DFT results

Formula, System, Theory, Remark, Quadrupole coupling C_Q of ¹⁷O [MHz]
amorphous InGaZnO4 (cooled at 3 K/ps), "O atom (bonded to 1 In, 1 Ga and 1 Zn at 1.82 to 2.06 Å), defect-free, quenched sample 2", LAK on r2SCAN geometries, such values missed their lab check; a learned potential made the glass, 3.39